First-principles data

compound  symmetry  theory  bulk elastic modulus [GPa]
Mg3Ni2Cu  Cmmm  PET-OMat-S (machine-learned potential)  84
SrCaTe2  R-3m  PET-OMAD-S (machine-learned potential)  37
Co2AuCu  P4/mmm  PET-OMat-S (machine-learned potential)  167
Hf2GaAs3  P-4m2  SevenNet-0 (machine-learned potential)  108
CsAlTe2  C2/c  PET-OMat-S (machine-learned potential)  9
LiHfCu4  F-43m  PBEsol  130
ZrTa7  P4/mmm  PET-OMat-S (machine-learned potential)  162
SrCa3Zn2  P4mm  HSE06  23
BaSrSi8O18  P312  rigid-ion Morse (force field)  123
VNi  P4/mmm  HISS  237
TiV2SiC4  P3m1  HSE06  214
TiWNiAl  F-43m  HSE06  177
LiTcF6  Fm-3m  AM05  29
GaAlB2P4  Amm2  PBEsol  116
HfRhNiSn  F-43m  PBEsol  184
CdHg4S2Se3  Imm2  PBEsol  55